Computed values

r²SCAN molecular dynamics predicts that one impact of a neutral 25 eV He atom on adsorbate-free W(100) (incidence: normal, impact parameters: 0.70 Å (first-layer W) and 1.64 Å (W, 1.5 Å deep), slab temperature: 0 K, depth origin: topmost host atom, positive downward) (remark: one trajectory, not a mean) has an instantaneous slab kinetic energy (t = 10.8 fs) of 0.80 eV, an instantaneous slab kinetic energy (t = 12.8 fs) of 0.85 eV, an instantaneous slab kinetic energy (t = 19 fs) of 0.86 eV, an instantaneous slab kinetic energy (t = 25 fs) of 0.79 eV, an instantaneous slab kinetic energy (t = 31.1 fs) of 0.76 eV and an instantaneous slab kinetic energy (t = 36.9 fs) of 0.62 eV. r²SCAN molecular dynamics predicts that one impact of a neutral 4 eV Xe atom on adsorbate-free Pt(111) (θi = 45° from the normal, impact parameters b1 = 1.31 Å and b2 = 1.61 Å (both top-layer Pt), Ts = 0 K, depth = 0 at the topmost host atom, negative above) (remark: one trajectory, not a mean) has an instantaneous slab kinetic energy (t = 449 fs) of 0.45 eV.